## C15 YIr2, (100)-oriented surface
DFT (PBEsol) results
γ_surf: 2.28 J/m^2

## Zr2Ge (No. 140), (321)-oriented surface
DFT-LDA results
γ_surf: 2.27 J/m^2